Computed values

Q: What does TASK give for tetragonal VCo6Ge in P4/mmm, No. 123 (-1% biaxial strain in the (001) plane) (remark: doubtful)?
A: The density of states within about 0.2 eV of the Fermi level is 1.077 states/eV per atom, the spin polarisation near the Fermi level is -66.72 % and the largest spin moment on one atom is 1.703 μB.

Q: What does mBEEF give for tetragonal Mg2PdAl in P4/mmm, No. 123 (-1.2% uniaxial strain along [100])?
A: The density of states within about 0.2 eV of the Fermi level is 0.326 states/eV per atom, the mean Fermi velocity is 9.446 10⁵ m/s, the energy relative to the unstrained cell is -0.087 meV/atom and the uniaxial stress, positive in tension is -0.223 GPa.